Calculated properties

DFT-LDA gives Ba2SrSi6(11-20) (space group P-3m1) (thickness t = 8.0 Å) (remark: doubtful) a density of electronic states g(E) within roughly 0.2 eV on either side of the Fermi level of 0.331 states/eV per atom.
HSEsol predicts that In2AlNP2(11-20) (space group P3m1) (thickness t = 7.7 Å) has a CBM depth below vacuum of 4.24 eV.
GGA-PBEsol predicts that ZrPtGe2(100) (space group Pmn21) (thickness t = 6.1 Å) has a calculated bandgap energy of 0.00 eV.
rSCAN predicts that ordered Si0.5Ge0.5(11-20) (space group R-3m) (H-passivated thin film, t = 5.9 Å) has an ionization potential (IP) of 4.92 eV.
DFT-LDA predicts that Cu substituting for Au in δ-AuSn (space group P63/mmc) (6.25% Cu) has a density of electronic states g(E) within roughly 0.4 eV on either side of the Fermi level of 0.309 states/eV per atom.
vdW-DF-C09 predicts that an ultrathin sheet of MoSeTe (space group P63mc) (3 ML) (remark: doubtful) has a CBM depth below vacuum of 3.48 eV.
LDA (VWN) predicts that marcasite FeTe2 (space group Pnnm) has a density of electronic states g(E) within roughly 0.4 eV on either side of the Fermi level of 0.304 states/eV per atom.
HSE06 hybrid DFT predicts that the (100) surface of Bi2Se3 (space group Pnma) (5.8 Å film) has a calculated smallest direct gap of 1.777 eV. Experimentally, bulk Bi2Se3 (rhombohedral, R-3m) has a band gap of 0.3 eV (single crystal).
r2SCAN meta-GGA gives an ultrathin sheet of Mn2AsPS6 (remark: doubtful: the result may owe much to the strain of another method's geometry) a largest local magnetic moment (spin contribution) of 3.626 μB.
r2SCAN meta-GGA predicts that a neutral O vacancy in Cr2VO4 (space group Fd-3m) (28-atom cell, from the pure elements) (remark: doubtful: it includes the strain energy of another functional's geometry) has a ΔEf of 5.23 eV.
GGA-PBEsol predicts that the (110) surface plane of silver gallium telluride (AgGaTe2) (space group I-42d) (thickness t = 4.4 Å) has an ionization potential (IP) of 5.59 eV.
GGA-PBEsol gives ordered Cd0.5Mg0.375Zn0.125Se0.375Te0.625 (space group Pm) a cell volume per atom of 30.5 A^3/atom.
DFT-LDA gives Co3NiB2 (space group Cmmm) (remark: doubtful: it includes the strain energy of another functional's geometry) a formation enthalpy of -0.35 eV/atom.
DFT-LDA predicts that an ultrathin sheet of WSSe (space group R3m) (layer count 1) (remark: doubtful) has an ionization potential (IP) of 5.33 eV.
GGA-PBEsol gives chalcopyrite copper indium diselenide(110) (thickness t = 4.1 Å) a calculated bandgap energy of 1.28 eV. As measured, bulk CuInSe2 (chalcopyrite, I-42d) has a band gap of 1.04 eV.
optB88-vdW predicts that NbWAl6 (space group P4/mmm) (remark: doubtful) has a density of electronic states g(E) within roughly 0.4 eV on either side of the Fermi level of 0.366 states/eV per atom.
DFT-LDA predicts that the neutral C vacancy (next to 1 Si and 3 Ti) in TiSiC2 (space group P3m1) (supercell size: 36 atoms) has a calculated largest spacing between adjacent energy levels near the Fermi level of 0.806 eV and a calculated occupied-unoccupied gap of 0.000 eV.
GGA-PBE gives Cu substituting for Zn in cubic perovskite KZnF3 (space group Pm-3m) (1 in 8) a total spin magnetic moment of the cell of 1 μB and a largest local magnetic moment (spin contribution) of 0.706 μB.
PET-OMAD-S (machine-learned potential) predicts that substitutional Ti on the Zr site in BeZrB (space group P-6m2) (1/8 substitution) has a substitution energy E_sub of 0.36 eV.
PBE+D3(BJ) gives Ga2AlAsSb2(010) (space group Imm2) (thickness t = 6.4 Å) (remark: doubtful: it includes the strain energy of another functional's geometry) a surface energy of 0.74 J/m^2.
GGA-PBEsol gives ordered Ga0.5Al0.5P (space group R3m) (-2.4% in-plane biaxial strain, (0001)-oriented (pseudocubic {111})) a lattice parameter a of 3.765 Å and a lattice constant c of 38.26 Å.
GGA-PBEsol gives a neutral C-on-Ge antisite in Si2CGe (space group P-4m2) (supercell size: 32 atoms) a density of electronic states g(E) within roughly 0.4 eV on either side of the Fermi level of 0.168 states/eV per atom.
HSE06@PBE gives ordered Ge0.5Si0.5O2 (space group I41md) a calculated largest spacing between adjacent energy levels near the Fermi level of 5.319 eV and a calculated occupied-unoccupied gap of 5.319 eV.
PET-OMAD-S (machine-learned potential) predicts that a neutral H interstitial in Pb4TeSe3 (space group Pm-3m) (32-atom cell, from the pure elements) has a ΔEf of 0.87 eV.
GGA-PBEsol predicts that hcp silver(0001) (thickness t = 4.7 Å) has a work function φ of 4.66 eV. Measurements on Ag (phase not stated) find a work function of 4.3 eV (average of many determinations).
vdW-DF gives a sheet of SbBr3 (space group C2/m) (2 layers) a CBM depth below vacuum of 4.71 eV.
GGA-PBE gives an ultrathin sheet of SbTaS4 a highest Γ-point phonon frequency of the simulation cell of 338.9 cm-1.
DFT-LDA gives an ultrathin sheet of ordered In0.5Ga0.5S (space group P-3m1) (4 ML) a CBM depth below vacuum of 4.83 eV.
r2SCAN+D3(BJ) predicts that beta-LiPb(110) (space group Pm-3m) (thickness t = 14.9 Å) (remark: doubtful: it includes the strain energy of another functional's geometry) has a surface energy of 0.63 J/m^2.
GGA-PBEsol predicts that substitutional Si on the As site (site 1 of 2) in ordered Ga0.5Al0.5As0.75Sb0.25 (space group C2) (1/12 substitution) has a substitution energy E_sub of 1.45 eV.
PET-MAD-S 1.6+D3(BJ) (machine-learned potential) gives 3R-MoSeS (space group R3m) a bulk modulus B of 46 GPa.
SCAN predicts that Zr3Sn3N8 (space group R-3m) has a me* of 0.17 m0.